Calculated properties

MFM capacitor at 0 V (ferroelectric: Pca21 Hf0.5Zr0.5O2 (111), both electrodes: Ir (111)), 6 cation planes thick, ordered alloy, fcc Ir strained to fit the film, abrupt single-domain model, polarization counted from cubic fluorite, with 1/2 O removed and 1/2 F added for each outermost cation at its top interface, polarized toward the top interface by RPBE on r2SCAN+rVV10 geometries (remark: not checked against measurements; includes any change in the interface's reconstruction) -> energy change from the stoichiometric interface (relative to O2 and F2 at 0 K, uncorrected) -0.45 eV per O replaced
polar Pca2_1 Hf0.5Zr0.5O2(001) slab between the O faces of two RuO2(100) electrodes shorted together, 8 cation planes thick, ordered alloy, rutile RuO2 strained to fit the film, abrupt single-domain model, polarization counted from cubic fluorite, with 1/2 O removed and 1/2 N added for each outermost cation at its top interface, polarized toward the top interface by PBEsol with a finer k-mesh on r2SCAN+rVV10 geometries (remark: not checked against measurements; an electrode reconstructed; an energy is sensitive to spin; the film became distorted at an interface; the reference film became distorted at an interface; includes any change in the interface's reconstruction) -> energy change from the stoichiometric interface (relative to O2 and N2 at 0 K, uncorrected) 2.93 eV per O replaced
short-circuited Ru(0001)/ZrO2(111)/Ru(0001) capacitor with a polar Pca2_1 film, 6 cation planes thick, hcp Ru strained to fit the film, abrupt single-domain model, polarization counted from cubic fluorite, with 1/2 O removed and 1/2 N added for each outermost cation at its top interface, polarized toward the top interface by RPBE on r2SCAN+rVV10 geometries (remark: not checked against measurements; includes any change in the interface's reconstruction) -> energy change from the stoichiometric interface (relative to O2 and N2 at 0 K, uncorrected) 1.99 eV per O replaced
a shorted capacitor of polar (Pca21) Hf0.5Zr0.5O2 (001) between O-ended IrO2(100) electrodes, 8 cation planes thick, ordered alloy, rutile IrO2 strained to fit the film, abrupt single-domain model, polarization counted from cubic fluorite, with 1/2 O removed and 1/2 F added for each outermost cation at its top interface, polarized toward the top interface by LDA on r2SCAN+rVV10 geometries (remark: not checked against measurements; an electrode reconstructed; the film became distorted at an interface; the reference film became distorted at an interface; includes any change in the interface's reconstruction) -> energy change from the stoichiometric interface (relative to O2 and F2 at 0 K, uncorrected) -0.58 eV per O replaced